| Formula | Symmetry | System | Method | Remark | Result |
|---|---|---|---|---|---|
| hydroxylated anatase TiO2(001) surface (4.7 terminal OH/nm²) | - | surface Ti atom (bonded to 6 O; 1.5 Å below the adsorbate-free surface's top heavy atom) beside intact adsorbed Hf(NMe2)4, coverage 0.78 per nm² | r²SCAN ΔSCF on r²SCAN+rVV10 geometries | its lab check passed, but had no case like this; the real surface's full reconstruction is left out; at best metastable, as a reacted form is lower; less sure for a transition metal in a compound | Ti 2p3/2 BE shift from the substrate line (initial-state part only) -0.20 eV |
| wurtzite GaN | P63mc | Fe on Ga's site next to Zn on Ga's site, net spin 4 μB at charge 0 and 5 μB at charge -1, in a metastable form at charge 0 | HSE06 | such barriers missed their lab check, and real ones can be far lower | classical barrier for electron capture at charge state 0 (configuration-coordinate diagram) 1.69 eV; Marcus-theory energy barrier to hole capture, initial charge -1 0.03 eV |
| non-crystalline In–Ga–Zn oxide with [In]:[Ga]:[Zn] = 10:1:1 | - | Zn atom (bonded to 4 O at 1.91 to 2.05 Å), defect-free, quenched sample 6 | r2SCAN | such values missed their lab check; a learned potential made the glass | ⁶⁷Zn NMR quadrupolar coupling parameter C_Q 25.0 MHz; EFG asymmetry parameter η 0.19 |
| bare Co(0001) | - | surface Co atom (bonded to 9 Co, and to W of the adsorbate; 0.1 Å below the adsorbate-free surface's top heavy atom) beside the adsorbed product of the step WF6 → WF5* + F*, coverage 1.19 per nm² | r²SCAN ΔSCF on r²SCAN+rVV10 geometries | its lab check passed, but had no case like this; the product may have lower forms; about the mean of a spin-split line | ΔBE(Co 2p3/2) vs. the substrate peak 0.21 eV; Co 2p3/2 BE shift from the substrate line (initial-state part only) -0.04 eV; final-state relaxation term in BE(Co 2p3/2) − BE(substrate Co 2p3/2) 0.25 eV |
| w-aluminum nitride | - | Ti_Al–Ca_Al complex, charge -1, spin 1/2, about Cs symmetry, nucleus: Al with 4 N at 1.86 to 1.90 Å, 3.15 Å from the atom with the most spin, mean of 2 alike | PBEsol on HSE06 geometries | the isotropic part lacks core polarization | ²⁷Al isotropic hyperfine coupling constant 17.9 MHz; ²⁷Al anisotropic hyperfine constant b (A∥ = a + 2b) 1.11 MHz |
| OH⁻ attack with Si–N bond breaking at the SiF2-NH site of a SiF2NH(SiH2NH) ring cluster representing silicon nitride in aqueous medium | - | 3 further explicit waters, etchant at 1 mol/L, associative path | PBE0-D3(BJ)/SMD//B3LYP-D4 | this method missed its lab check | ΔGRC relative to isolated reactants (T = 25 °C) 35.6 kJ/mol; first transition-state free energy with respect to infinitely separated reactants (silicon–oxygen bond formation and hydrogen transfer, 25 °C) 38.7 kJ/mol; G(adduct intermediate) − G(separated reactants) at 25 °C -51.2 kJ/mol; G_rel of the second TS (Si–N bond rupture with 2 H transfers, 25 °C, isolated reactants = 0) -49.1 kJ/mol; Gibbs free energy change from the separated reactants to the product complex at 25 °C -144.4 kJ/mol |
| the gas-phase protolysis Ru(dmpd)2 + N2H4 → Ru(NH2NH)(dmpd) + Hdmpd | - | Hdmpd: 2,4-dimethyl-1,3-pentadiene, dmpd: 2,4-dimethylpentadienyl | ωB97X-D3(BJ) | - | entropy of the singlet transition state relative to the separated reactants at 298 K and 1 bar -171.9 J/(mol K); change in zero-point energy on going from the free reactants to the singlet transition state -6.9 kJ/mol |
| HfO2 | Pca21 | La on Hf's site next to Ta on Hf's site, charge +1, spin 1/2, about C1 symmetry, nucleus: Ta with 7 O at 1.93 to 2.24 Å, part of the defect, 5.1 Å from the atom with the most spin | r²SCAN on HSE06 geometries | transition-metal guests' couplings missed their lab check; a lower, rearranged state exists; the electron may be partly the host's own; the isotropic part lacks core polarization; in a test radical the isotropic part was over 25% off the all-electron value | tantalum-181 axial hyperfine constant (A∥ − a)/2 0.17 MHz |